Calculated properties

[GGA-PBEsol] SnGeSeTe (010) surface (Cc, #9), 12.6 Å thick layer: average nearest-neighbor distance ⟨d_NN⟩ = 2.689 angstrom, z_max − z_min of the slab's atomic positions = 10.73 angstrom, shortest interatomic distance = 2.548 angstrom
[HSE] NaAcPo2 (10-10) surface (R-3m, #166), 8.3 Å thick layer: average nearest-neighbor distance ⟨d_NN⟩ = 3.140 angstrom, z_max − z_min of the slab's atomic positions = 7.527 angstrom, shortest interatomic distance = 2.937 angstrom
[r²SCAN] BaGa2Ge2 (P-3m1), (11-20) surface, 10.8 Å film: average nearest-neighbor distance ⟨d_NN⟩ = 2.675 angstrom, z_max − z_min of the slab's atomic positions = 8.954 angstrom, shortest interatomic distance = 2.457 angstrom
[r²SCAN] Al8Si (101) surface (I4/mmm, #139), 14.4 Å thick layer: average nearest-neighbor distance ⟨d_NN⟩ = 2.746 angstrom, z_max − z_min of the slab's atomic positions = 13.12 angstrom, shortest interatomic distance = 2.697 angstrom
[GGA-PBEsol] Ca2Au2Al, (100) film, about 15 Å thick (on the ordered crystal's own axes), with Hg for the outermost Au: average nearest-neighbor distance ⟨d_NN⟩ = 2.813 angstrom, vertical height h between the lowest and highest atoms = 12.83 angstrom, nearest-neighbor distance between a substituted site and the rest of the film = 2.756 angstrom
[r²SCAN] Zr3Ni2Si4 (110) surface (C2/m, #12), 10.8 Å thick layer: average nearest-neighbor distance ⟨d_NN⟩ = 2.390 angstrom, z_max − z_min of the slab's atomic positions = 9.529 angstrom, shortest interatomic distance = 2.197 angstrom
[r²SCAN] BaPt3 (10-10) surface (R-3m, #166), 6.6 Å thick layer: average nearest-neighbor distance ⟨d_NN⟩ = 2.671 angstrom, z_max − z_min of the slab's atomic positions = 5.194 angstrom, shortest interatomic distance = 2.541 angstrom
[GGA-PBEsol] CrN (11-20) surface (P6_3/mmc, #194), 5.3 Å thick layer: average nearest-neighbor distance ⟨d_NN⟩ = 1.884 angstrom, z_max − z_min of the slab's atomic positions = 4.027 angstrom, shortest interatomic distance = 1.860 angstrom
[r²SCAN] La4Te3S (11-20) surface (R-3m, #166), 8.7 Å thick layer: average nearest-neighbor distance ⟨d_NN⟩ = 3.057 angstrom, z_max − z_min of the slab's atomic positions = 7.226 angstrom, shortest interatomic distance = 2.811 angstrom
[HSE] CsLiPbSe2 (110) surface (C2/m, #12), 8.6 Å thick layer: average nearest-neighbor distance ⟨d_NN⟩ = 2.749 angstrom, z_max − z_min of the slab's atomic positions = 6.932 angstrom, shortest interatomic distance = 2.463 angstrom
[r²SCAN] Mo2CoB2 (Immm), (100) surface, 6.3 Å film: average nearest-neighbor distance ⟨d_NN⟩ = 2.028 angstrom, z_max − z_min of the slab's atomic positions = 4.568 angstrom, shortest interatomic distance = 1.794 angstrom
[r²SCAN] Zr2AuZn (110) surface (P4/mmm, #123), 6.6 Å thick layer: average nearest-neighbor distance ⟨d_NN⟩ = 2.865 angstrom, z_max − z_min of the slab's atomic positions = 4.293 angstrom, shortest interatomic distance = 2.811 angstrom
[r²SCAN] La4YSe5 (I4/mmm), (110) surface, 6.0 Å film: average nearest-neighbor distance ⟨d_NN⟩ = 2.980 angstrom, z_max − z_min of the slab's atomic positions = 3.518 angstrom, shortest interatomic distance = 2.847 angstrom
[HSE] MgPb2S3 (11-20) surface (P-3m1, #164), 12.0 Å thick layer: average nearest-neighbor distance ⟨d_NN⟩ = 2.604 angstrom, z_max − z_min of the slab's atomic positions = 11.09 angstrom, shortest interatomic distance = 2.439 angstrom
[r²SCAN] Ti5Mn4Cu (101) surface (P4/mmm, #123), 11.6 Å thick layer (remark: doubtful): average nearest-neighbor distance ⟨d_NN⟩ = 2.583 angstrom, z_max − z_min of the slab's atomic positions = 11.74 angstrom, shortest interatomic distance = 2.433 angstrom
[r²SCAN] BaCaPb (101) surface (P4/nmm, #129), 17.8 Å thick layer: average nearest-neighbor distance ⟨d_NN⟩ = 3.346 angstrom, z_max − z_min of the slab's atomic positions = 17.54 angstrom, shortest interatomic distance = 3.118 angstrom
[HSE] SrCaNF (11-20) surface (R3m, #160), 10.8 Å thick layer: average nearest-neighbor distance ⟨d_NN⟩ = 2.360 angstrom, z_max − z_min of the slab's atomic positions = 9.338 angstrom, shortest interatomic distance = 2.287 angstrom
[r²SCAN] Rh4Cu (I4/m), (110) surface, 4.2 Å film: average nearest-neighbor distance ⟨d_NN⟩ = 2.536 angstrom, z_max − z_min of the slab's atomic positions = 3.002 angstrom, shortest interatomic distance = 2.528 angstrom
[r²SCAN] V3B2 (P4/mbm), (100) surface, 8.5 Å film: average nearest-neighbor distance ⟨d_NN⟩ = 2.030 angstrom, z_max − z_min of the slab's atomic positions = 7.445 angstrom, shortest interatomic distance = 1.727 angstrom
[r²SCAN] W2Mo (Cmcm), (001) surface, 8.9 Å film: average nearest-neighbor distance ⟨d_NN⟩ = 2.675 angstrom, z_max − z_min of the slab's atomic positions = 6.588 angstrom, shortest interatomic distance = 2.672 angstrom
[r²SCAN] Ti6WAl5 (010) surface (Cmmm, #65), 6.2 Å thick layer: average nearest-neighbor distance ⟨d_NN⟩ = 2.749 angstrom, z_max − z_min of the slab's atomic positions = 4.180 angstrom, shortest interatomic distance = 2.713 angstrom
[r²SCAN] Zr2Co2Sn (100) surface (Cmmm, #65), 7.7 Å thick layer: average nearest-neighbor distance ⟨d_NN⟩ = 2.526 angstrom, z_max − z_min of the slab's atomic positions = 6.160 angstrom, shortest interatomic distance = 2.458 angstrom
[HSE] Ag2Ga2SSe3 (100) surface (C2, #5), 10.9 Å thick layer: average nearest-neighbor distance ⟨d_NN⟩ = 2.373 angstrom, z_max − z_min of the slab's atomic positions = 11.36 angstrom, shortest interatomic distance = 2.256 angstrom
[r²SCAN] Hf6CuZn5 (001) surface (Immm, #71), 6.9 Å thick layer: average nearest-neighbor distance ⟨d_NN⟩ = 2.802 angstrom, z_max − z_min of the slab's atomic positions = 4.757 angstrom, shortest interatomic distance = 2.771 angstrom
[r²SCAN] Ti5Zn2Al (100) surface (I4/mmm, #139), 9.9 Å thick layer: average nearest-neighbor distance ⟨d_NN⟩ = 2.732 angstrom, z_max − z_min of the slab's atomic positions = 7.898 angstrom, shortest interatomic distance = 2.678 angstrom
[r²SCAN] ScAlGe (100) surface (P4/nmm, #129), 11.6 Å thick layer: average nearest-neighbor distance ⟨d_NN⟩ = 2.658 angstrom, z_max − z_min of the slab's atomic positions = 10.04 angstrom, shortest interatomic distance = 2.557 angstrom
[HSE] Ga2Al3P3Sb2 (100) surface (Imm2, #44), 8.1 Å thick layer: average nearest-neighbor distance ⟨d_NN⟩ = 2.403 angstrom, z_max − z_min of the slab's atomic positions = 7.092 angstrom, shortest interatomic distance = 2.324 angstrom
[r²SCAN] NiCu2Al (100) surface (I4/mmm, #139), 5.3 Å thick layer: average nearest-neighbor distance ⟨d_NN⟩ = 2.451 angstrom, z_max − z_min of the slab's atomic positions = 3.477 angstrom, shortest interatomic distance = 2.404 angstrom
[r²SCAN] InGeTe2 (11-20) surface (R-3m, #166), 8.5 Å thick layer: average nearest-neighbor distance ⟨d_NN⟩ = 2.829 angstrom, z_max − z_min of the slab's atomic positions = 6.882 angstrom, shortest interatomic distance = 2.749 angstrom
[r²SCAN] Ta2WC3 (110) surface (I4/mmm, #139), 8.8 Å thick layer: average nearest-neighbor distance ⟨d_NN⟩ = 2.126 angstrom, z_max − z_min of the slab's atomic positions = 6.914 angstrom, shortest interatomic distance = 2.052 angstrom
[r²SCAN] Ag4ZnIn2 (100) surface (C2/m, #12), 5.8 Å thick layer: average nearest-neighbor distance ⟨d_NN⟩ = 2.738 angstrom, z_max − z_min of the slab's atomic positions = 4.243 angstrom, shortest interatomic distance = 2.624 angstrom
[GGA-PBEsol] SrCa4Mg, thin film exposing the (110) face, approximately 8 Å thick, indexed in the ordered unit cell, with Cd on the outermost Ca sites: average nearest-neighbor distance ⟨d_NN⟩ = 3.214 angstrom, vertical height h between the lowest and highest atoms = 5.681 angstrom, nearest-neighbor distance between a substituted site and the rest of the film = 2.920 angstrom